GdCuAl (P6̄2m, #189) by DFT (r2SCAN) => V/N 19.3 Å3/atom